DFT results

formula, symmetry, case, theory, lowest optical-branch frequency at the BZ center (negative for an imaginary mode) [cm^-1]
Ca2La4Pb2ON, "I4/mmm, no. 139", lattice parameters set to Ca2La4Sn2ON values, PET-OMat-S (machine-learned potential), 49.20
L12 Pt3Sn, -, -, vdW-DF-C09, 94.75